Computed values

sodium calcium aluminum antimonide Na<sub>3</sub>Ca<sub>3</sub>AlSb<sub>4</sub> (No. 186); r2SCAN and r2SCAN+rVV10; max. polar LO freq.: 325 cm^-1
CaFe<sub>2</sub>Si<sub>4</sub>O<sub>12</sub> (No. 5), temperature: 300 K; r2SCAN+U; frequency at 50% cumulative lattice thermal conductivity: 78 cm^-1; frequency at 90% cumulative lattice thermal conductivity: 240 cm^-1